Computed values

r2SCAN+rVV10 predicts that the reaction WCl5 → WCl5* (between the inhibitors) at a full inhibitor layer of butanethiol (bound by BuSH → C4H9* + S* + ½ H2; 2.7 per nm²) on bare W(110) (1.48 nm² cell) (remark: not checked against measurements; the adsorbed precursor is ionized, so this holds only at about one per cell; the inhibitors move aside, over an unknown barrier; the top may be a constrained point on the way into the layer) has a reaction barrier from the adsorbed state of 0.21 eV.